DFT results

With scalar-relativistic r²SCAN, we obtain for a single gas-phase pair of neutral Pd and Cs atoms (spin-polarized (unrestricted), lowest state found) a twice the total spin projection (2S_z) at 1.4 Å of 1, a twice the total spin projection (2S_z) at 1.5 Å of 1, a twice the total spin projection (2S_z) at 1.6 Å of 1, a twice the total spin projection (2S_z) at 1.8 Å of 1, a twice the total spin projection (2S_z) at 2 Å of 1 and a twice the total spin projection (2S_z) at 2.2 Å of 1.